crystal; symmetry; case; method; formation enthalpy [eV]
ZnV2O6; C2; neutral Zn vacancy, 36-atom cell, from the pure elements; DFT (PBE); 6.24